* LiCH3O3 (Pna21), -1.5% biaxial strain in the (001) plane: MACE-MPA-0+D3(BJ) (machine-learned potential) (remark: without LO-TO splitting) ω_max(Γ) 3428 cm-1
* Al1 As1 Ga2 N2 (P3m1): PET-OMat-S (machine-learned potential) (remark: without LO-TO splitting) ω_max(Γ) 686 cm-1
* C3 Nb4 Ta2 (C2/m): PET-OMAD-S (machine-learned potential) (remark: without LO-TO splitting) ω_max(Γ) 656 cm-1
* C1 Ge1 O4 (C2): SevenNet-0 (machine-learned potential) (remark: without LO-TO splitting) ω_max(Γ) 1036 cm-1
* Br1 Cs1 Ge1 I2 (P4/mmm): PBEsol (remark: without LO-TO splitting) ω_max(Γ) 66 cm-1
* cubic ZrO2 (Fm-3m): PBEsol (remark: without LO-TO splitting) ω_max(Γ) 571 cm-1; vs experiment: ZrO2 (monoclinic, P21/c): highest zone-centre phonon = 757 cm⁻¹ (highest Raman-active mode, Raman spectroscopy)
* O4 Sn1 Zn3 (P3m1): MACE-MPA-0 (machine-learned potential) (remark: without LO-TO splitting) ω_max(Γ) 543 cm-1
* ordered Ga0.5In0.5N (R-3m): PBEsol (remark: without LO-TO splitting) ω_max(Γ) 562 cm-1